Relaxed structures from a DFT study of interstitial H at the Lomer edge dislocation in C (Fd-3m)

They can include metastable forms and reference structures, such as a clean host or a free molecule. Learned potentials proposed many of the starting structures, and made any amorphous part.

The defect in the dipole's cell (C560H, charge -1), relaxed in r2SCAN:
561
Lattice="12.608 -12.6352 -1.2587 12.6073 12.6352 1.2585 0 0 10.0687" pbc="T T T"
C 12.609 -11.275 -0.001
C 13.982 -10.378 -0.001
C 11.468 -10.34 -0.001
C 12.908 -7.665 0
C 15.449 -7.68 0
C 7.973 -7.574 -0.001
C 10.433 -7.637 -0.001
C 11.684 -6.761 -0.001
C 14.191 -6.766 0
C 16.757 -6.769 0.001
C 9.221 -6.746 -0.001
C 5.483 -4.233 -0.001
C 7.961 -4.233 -0.001
C 10.394 -4.134 -0.001
C 12.858 -4.068 -0.002
C 15.41 -4.019 0.001
C 20.687 -4.003 -0.021
C 18.046 -3.941 0.018
C 6.722 -3.434 -0.001
C 4.313 -3.305 -0.001
C 9.13 -3.306 -0.001
C 11.548 -3.189 -0.001
C 14.047 -3.139 0
C 16.636 -3.055 0.011
C 22.058 -3.101 -0.006
C 19.45 -3.022 0.007
C 5.922 -0.847 -0.001
C 7.519 -0.848 -0.001
C 0.989 -0.472 -0.001
C 3.499 -0.544 -0.001
C 9.939 -0.544 -0.001
C 12.443 -0.466 -0.001
C 14.958 -0.403 -0.006
C 23.676 -0.428 -0.001
C 17.48 -0.252 0.009
C 21.076 -0.331 0.003
C 12.47 -12.162 1.259
C 14.066 -9.482 1.258
C 11.558 -9.447 1.258
C 12.867 -8.563 1.258
C 15.415 -8.595 1.258
C 10.396 -8.509 1.257
C 6.722 -5.903 1.258
C 9.221 -5.898 1.258
C 11.684 -5.876 1.258
C 14.19 -5.856 1.258
C 16.759 -5.838 1.258
C 19.343 -5.843 1.258
C 5.47 -5.068 1.258
C 7.974 -5.069 1.258
C 10.432 -5.005 1.258
C 12.904 -4.965 1.258
C 15.446 -4.933 1.258
C 18.049 -4.885 1.258
C 6.721 -2.625 1.258
C 4.379 -2.438 1.258
C 9.061 -2.439 1.258
C 11.449 -2.295 1.258
C 13.93 -2.239 1.258
C 19.703 -2.183 1.258
C 22.17 -2.19 1.258
C 16.478 -2.121 1.258
C 5.636 -1.675 1.258
C 7.804 -1.675 1.258
H 18.731 -1.503 1.258
C 3.32 -1.433 1.258
C 10.118 -1.433 1.258
C 12.576 -1.355 1.258
C 15.072 -1.303 1.258
C 20.98 -1.255 1.258
C 23.557 -1.32 1.258
C 17.447 -1.019 1.258
C 5.169 1.192 1.258
C 8.271 1.191 1.258
C 2.536 1.313 1.258
C 10.901 1.314 1.258
C 13.429 1.37 1.258
C 22.737 1.426 1.258
C 15.888 1.459 1.258
C 18.227 1.681 1.258
C 20.403 1.656 1.258
C 6.721 2.078 1.258
C 3.977 2.189 1.258
C 9.464 2.186 1.258
C 12.063 2.259 1.258
C 14.566 2.311 1.258
C 16.967 2.447 1.258
C 21.668 2.424 1.258
C 19.322 2.617 1.258
C 5.43 4.913 1.258
C 8.021 4.907 1.258
C 10.609 4.945 1.257
C 13.142 4.971 1.258
C 15.614 5.005 1.258
C 18.075 5.064 1.258
C 9.309 5.849 1.256
C 6.729 5.853 1.258
C 11.866 5.864 1.257
C 14.367 5.878 1.258
C 16.829 5.893 1.258
C 19.329 5.896 1.258
C 15.659 8.502 1.257
C 10.666 8.595 1.253
C 13.199 8.563 1.257
C 14.503 9.444 1.257
C 12.009 9.484 1.257
C 12.609 -11.274 2.516
C 13.982 -10.378 2.517
C 11.468 -10.34 2.516
C 12.909 -7.665 2.516
C 15.449 -7.68 2.516
C 7.974 -7.574 2.516
C 10.433 -7.637 2.516
C 11.684 -6.761 2.516
C 14.191 -6.766 2.516
C 16.757 -6.769 2.515
C 6.722 -6.739 2.517
C 9.221 -6.746 2.517
C 5.483 -4.232 2.517
C 7.961 -4.233 2.517
C 10.394 -4.134 2.517
C 12.858 -4.068 2.518
C 15.41 -4.019 2.515
C 20.687 -4.003 2.537
C 18.046 -3.941 2.498
C 6.722 -3.434 2.517
C 4.313 -3.305 2.517
C 9.13 -3.306 2.517
C 11.548 -3.189 2.517
C 14.047 -3.139 2.516
C 16.636 -3.055 2.504
C 22.057 -3.101 2.522
C 19.45 -3.022 2.509
C 5.922 -0.847 2.517
C 7.519 -0.848 2.517
C 0.989 -0.472 2.517
C 3.499 -0.544 2.517
C 9.939 -0.544 2.517
C 12.443 -0.465 2.517
C 14.958 -0.403 2.522
C 23.676 -0.428 2.516
C 17.48 -0.251 2.507
C 21.076 -0.331 2.512
C 5.001 0.314 2.517
C 8.439 0.313 2.517
C 2.396 0.428 2.517
C 11.04 0.429 2.517
C 13.566 0.482 2.518
C 22.561 0.536 2.516
C 16.051 0.589 2.543
C 18.49 0.846 2.509
C 20.115 0.817 2.507
C 6.722 3.003 2.517
C 4.044 3.095 2.517
C 9.4 3.091 2.517
C 11.981 3.153 2.517
C 14.481 3.201 2.518
C 16.909 3.309 2.517
C 21.737 3.294 2.515
C 19.326 3.427 2.515
C 5.411 3.978 2.517
C 8.036 3.974 2.517
C 10.64 4.034 2.517
C 13.18 4.076 2.517
C 15.646 4.137 2.517
C 18.086 4.229 2.517
C 20.567 4.224 2.516
C 16.831 6.74 2.517
C 9.313 6.775 2.517
C 11.871 6.77 2.517
C 14.37 6.76 2.517
C 15.621 7.632 2.517
C 8.045 7.716 2.517
C 10.623 7.685 2.517
C 13.153 7.667 2.517
C 14.596 10.338 2.516
C 12.105 10.381 2.517
C 13.461 11.274 2.516
C 12.469 -12.161 3.775
C 14.067 -9.482 3.775
C 11.558 -9.446 3.775
C 12.867 -8.563 3.775
C 15.415 -8.594 3.775
C 10.396 -8.508 3.774
C 6.722 -5.903 3.775
C 9.221 -5.898 3.775
C 11.684 -5.877 3.775
C 14.19 -5.857 3.774
C 16.759 -5.837 3.771
C 19.341 -5.842 3.774
C 5.471 -5.068 3.775
C 7.974 -5.069 3.775
C 10.432 -5.005 3.775
C 12.904 -4.966 3.775
C 15.446 -4.934 3.772
C 18.048 -4.883 3.766
C 6.721 -2.625 3.775
C 4.378 -2.438 3.776
C 9.064 -2.439 3.775
C 11.459 -2.296 3.776
C 13.964 -2.246 3.776
C 16.57 -2.171 3.769
C 22.102 -2.19 3.777
C 19.381 -2.076 3.755
C 5.636 -1.675 3.775
C 7.805 -1.675 3.775
C 3.318 -1.433 3.776
C 10.123 -1.433 3.776
C 12.591 -1.355 3.776
C 15.116 -1.294 3.775
C 23.532 -1.312 3.776
C 17.727 -1.16 3.752
C 20.902 -1.199 3.774
C 5.169 1.192 3.775
C 8.271 1.191 3.775
C 2.536 1.313 3.775
C 10.901 1.314 3.776
C 13.429 1.371 3.777
C 22.738 1.427 3.774
C 15.884 1.461 3.784
C 18.23 1.673 3.771
C 20.405 1.657 3.768
C 6.721 2.078 3.775
C 3.977 2.189 3.775
C 9.464 2.187 3.776
C 12.063 2.258 3.776
C 14.564 2.315 3.783
C 16.97 2.444 3.777
C 21.669 2.425 3.772
C 19.323 2.615 3.771
C 5.43 4.913 3.775
C 8.021 4.907 3.776
C 10.609 4.946 3.776
C 13.142 4.971 3.776
C 15.614 5.005 3.776
C 18.076 5.064 3.775
C 9.309 5.849 3.777
C 6.729 5.853 3.775
C 11.866 5.864 3.776
C 14.367 5.878 3.776
C 16.829 5.893 3.775
C 15.659 8.502 3.776
C 10.666 8.595 3.78
C 13.199 8.563 3.776
C 14.503 9.444 3.776
C 12.009 9.484 3.777
C 12.608 -11.273 5.034
C 13.982 -10.377 5.034
C 11.469 -10.339 5.034
C 12.909 -7.666 5.034
C 15.449 -7.68 5.033
C 7.974 -7.575 5.034
C 10.433 -7.637 5.034
C 11.684 -6.761 5.034
C 14.191 -6.766 5.033
C 16.757 -6.769 5.032
C 6.722 -6.739 5.034
C 9.221 -6.746 5.034
C 5.483 -4.232 5.034
C 7.962 -4.233 5.034
C 10.396 -4.134 5.034
C 12.862 -4.068 5.034
C 15.412 -4.024 5.032
C 18.026 -3.956 5.028
C 20.659 -3.975 5.034
C 6.722 -3.434 5.034
C 4.312 -3.305 5.034
C 9.132 -3.306 5.034
C 11.553 -3.19 5.034
C 14.057 -3.143 5.033
C 16.646 -3.076 5.03
C 22.026 -3.092 5.035
C 19.345 -2.99 5.027
C 5.922 -0.847 5.034
C 7.52 -0.848 5.034
C 0.986 -0.472 5.034
C 3.497 -0.544 5.034
C 9.943 -0.545 5.034
C 12.452 -0.468 5.034
C 14.982 -0.415 5.034
C 23.667 -0.426 5.034
C 17.589 -0.306 5.028
C 21.058 -0.318 5.033
C 5.001 0.314 5.034
C 8.44 0.313 5.034
C 2.395 0.428 5.034
C 11.044 0.428 5.034
C 13.573 0.482 5.035
C 22.559 0.542 5.034
C 16.078 0.562 5.035
C 18.516 0.846 5.031
C 20.122 0.836 5.031
C 6.722 3.003 5.034
C 4.044 3.095 5.034
C 9.4 3.091 5.034
C 11.981 3.153 5.035
C 14.48 3.202 5.037
C 16.911 3.307 5.034
C 21.738 3.295 5.032
C 19.326 3.425 5.032
C 5.411 3.979 5.034
C 8.035 3.974 5.034
C 10.64 4.034 5.035
C 13.18 4.077 5.036
C 15.648 4.136 5.035
C 18.087 4.228 5.034
C 20.567 4.224 5.033
C 16.831 6.74 5.034
C 9.314 6.772 5.041
C 11.87 6.77 5.036
C 14.369 6.76 5.035
C 15.62 7.632 5.034
C 8.047 7.713 5.041
C 10.622 7.684 5.037
C 13.152 7.667 5.035
C 14.59 10.338 5.034
C 12.086 10.381 5.035
C 13.454 11.276 5.034
C 12.469 -12.161 6.292
C 14.067 -9.482 6.292
C 11.558 -9.446 6.293
C 12.867 -8.563 6.292
C 15.415 -8.594 6.292
C 10.396 -8.509 6.293
C 6.722 -5.903 6.292
C 9.221 -5.898 6.292
C 11.684 -5.877 6.292
C 14.19 -5.858 6.292
C 16.757 -5.841 6.292
C 19.336 -5.84 6.292
C 5.47 -5.068 6.292
C 7.974 -5.069 6.292
C 10.433 -5.005 6.292
C 12.905 -4.966 6.292
C 15.446 -4.937 6.292
C 18.042 -4.891 6.292
C 6.721 -2.625 6.292
C 4.378 -2.438 6.292
C 9.065 -2.439 6.292
C 11.462 -2.297 6.292
C 13.971 -2.249 6.292
C 16.577 -2.177 6.292
C 22.089 -2.187 6.292
C 19.347 -2.072 6.292
C 5.636 -1.675 6.292
C 7.806 -1.675 6.292
C 3.317 -1.432 6.292
C 10.125 -1.433 6.292
C 12.596 -1.356 6.292
C 15.128 -1.3 6.292
C 23.527 -1.31 6.292
C 17.759 -1.178 6.292
C 20.892 -1.193 6.292
C 5.169 1.192 6.292
C 8.272 1.191 6.292
C 2.536 1.313 6.292
C 10.903 1.313 6.292
C 13.434 1.368 6.292
C 15.906 1.443 6.292
C 22.738 1.43 6.292
C 18.235 1.672 6.292
C 20.409 1.665 6.292
C 6.72 2.078 6.292
C 3.977 2.19 6.292
C 9.465 2.186 6.292
C 12.065 2.258 6.292
C 14.571 2.308 6.292
C 16.976 2.44 6.292
C 21.671 2.43 6.292
C 19.325 2.617 6.292
C 5.43 4.913 6.292
C 8.02 4.907 6.293
C 10.609 4.945 6.294
C 13.141 4.973 6.293
C 15.615 5.005 6.292
C 18.077 5.064 6.292
C 9.309 5.848 6.295
C 6.726 5.854 6.292
C 11.866 5.864 6.293
C 14.366 5.878 6.293
C 16.83 5.893 6.292
C 15.657 8.503 6.293
C 10.652 8.599 6.294
C 13.193 8.564 6.293
C 14.499 9.445 6.293
C 11.998 9.486 6.293
C 22.026 -3.092 7.55
C 14.982 -0.415 7.55
C 13.573 0.482 7.55
C 16.078 0.562 7.549
C 14.48 3.202 7.548
C 13.18 4.077 7.549
C 15.648 4.136 7.55
C 12.609 -11.274 7.551
C 13.982 -10.378 7.551
C 11.469 -10.34 7.551
C 12.909 -7.666 7.551
C 15.449 -7.68 7.552
C 7.974 -7.575 7.551
C 10.433 -7.637 7.551
C 11.684 -6.761 7.551
C 14.191 -6.766 7.551
C 16.757 -6.769 7.552
C 9.221 -6.746 7.551
C 5.482 -4.232 7.551
C 7.962 -4.233 7.551
C 10.396 -4.134 7.551
C 12.862 -4.068 7.551
C 15.412 -4.024 7.552
C 18.026 -3.956 7.557
C 20.659 -3.975 7.55
C 6.722 -3.434 7.551
C 4.312 -3.305 7.551
C 9.132 -3.306 7.551
C 11.553 -3.19 7.551
C 14.057 -3.143 7.551
C 16.646 -3.076 7.555
C 19.345 -2.99 7.558
C 5.922 -0.847 7.551
C 7.52 -0.848 7.551
C 0.986 -0.472 7.551
C 3.497 -0.544 7.551
C 9.943 -0.545 7.551
C 12.452 -0.468 7.55
C 23.667 -0.426 7.55
C 17.589 -0.306 7.556
C 21.058 -0.318 7.552
C 5.001 0.314 7.551
C 8.44 0.313 7.551
C 2.395 0.428 7.551
C 11.044 0.428 7.551
C 22.559 0.542 7.551
C 18.516 0.846 7.554
C 20.122 0.836 7.553
C 6.721 3.003 7.551
C 4.044 3.095 7.551
C 9.4 3.091 7.551
C 11.982 3.152 7.55
C 16.911 3.307 7.55
C 21.738 3.295 7.552
C 19.326 3.425 7.552
C 5.41 3.979 7.551
C 8.035 3.974 7.551
C 10.641 4.032 7.551
C 18.087 4.228 7.551
C 20.567 4.224 7.552
C 16.83 6.74 7.551
C 9.308 6.78 7.551
C 11.867 6.772 7.551
C 14.368 6.76 7.551
C 15.62 7.632 7.551
C 8.028 7.732 7.551
C 10.616 7.687 7.551
C 13.15 7.668 7.551
C 14.589 10.338 7.551
C 12.081 10.381 7.551
C 13.452 11.276 7.551
C 12.47 -12.162 8.809
C 14.066 -9.482 8.81
C 11.558 -9.447 8.81
C 12.867 -8.563 8.81
C 15.415 -8.595 8.81
C 10.396 -8.509 8.81
C 6.722 -5.903 8.809
C 9.221 -5.898 8.809
C 11.684 -5.877 8.809
C 14.19 -5.857 8.81
C 16.759 -5.837 8.814
C 19.342 -5.842 8.81
C 5.47 -5.068 8.809
C 7.974 -5.069 8.809
C 10.432 -5.005 8.809
C 12.904 -4.966 8.809
C 15.446 -4.934 8.812
C 18.048 -4.883 8.818
C 6.721 -2.625 8.809
C 4.378 -2.438 8.809
C 9.064 -2.439 8.809
C 11.459 -2.296 8.809
C 13.964 -2.246 8.809
C 16.57 -2.171 8.815
C 22.102 -2.19 8.808
C 19.381 -2.076 8.83
C 5.636 -1.675 8.809
C 7.805 -1.675 8.809
C 3.318 -1.432 8.809
C 10.123 -1.433 8.809
C 12.591 -1.355 8.809
C 15.116 -1.294 8.809
C 23.532 -1.312 8.808
C 17.727 -1.16 8.832
C 20.902 -1.199 8.811
C 5.169 1.192 8.809
C 8.271 1.191 8.809
C 2.536 1.313 8.809
C 10.902 1.314 8.809
C 13.429 1.371 8.807
C 22.738 1.427 8.811
C 15.884 1.461 8.801
C 18.23 1.673 8.814
C 20.405 1.657 8.816
C 6.72 2.078 8.809
C 3.977 2.19 8.809
C 9.464 2.186 8.809
C 12.064 2.258 8.809
C 14.564 2.315 8.801
C 16.97 2.444 8.808
C 21.669 2.425 8.813
C 19.323 2.615 8.813
C 5.43 4.913 8.81
C 8.02 4.907 8.809
C 10.609 4.944 8.807
C 13.142 4.971 8.808
C 15.614 5.005 8.809
C 18.076 5.064 8.809
C 9.309 5.848 8.807
C 6.726 5.854 8.81
C 11.866 5.863 8.808
C 14.367 5.878 8.809
C 16.829 5.893 8.809
C 19.329 5.896 8.809
C 15.657 8.502 8.809
C 10.652 8.599 8.808
C 13.193 8.564 8.809
C 14.499 9.445 8.809
C 11.998 9.486 8.809
C 16.051 0.589 10.042
C 5.001 0.314 10.068
C 8.439 0.313 10.068
C 2.396 0.428 10.068
C 11.04 0.429 10.067
C 13.566 0.482 10.066
C 22.561 0.536 10.068
C 18.49 0.846 10.075
C 20.115 0.817 10.077
C 6.722 3.003 10.068
C 4.044 3.095 10.068
C 9.399 3.091 10.068
C 11.981 3.153 10.068
C 14.481 3.201 10.066
C 16.909 3.309 10.067
C 21.737 3.294 10.069
C 19.326 3.427 10.069
C 5.411 3.978 10.068
C 8.035 3.974 10.068
C 10.639 4.034 10.067
C 13.18 4.076 10.067
C 15.647 4.137 10.067
C 18.086 4.229 10.068
C 20.567 4.224 10.068
C 16.83 6.74 10.068
C 9.314 6.772 10.061
C 11.87 6.77 10.066
C 14.369 6.76 10.067
C 15.62 7.632 10.068
C 8.047 7.713 10.061
C 10.622 7.683 10.065
C 13.152 7.667 10.067
C 14.59 10.338 10.068
C 12.086 10.381 10.067
C 13.455 11.276 10.067
